Calculated properties

crystal & space group & case & functional & work function [eV] \\
\hline
CoTiZrSi$_2$ & I$\bar{4}$m2 & (100) surface plane, 3.8 Å film & DFT-PBE & 3.7 \\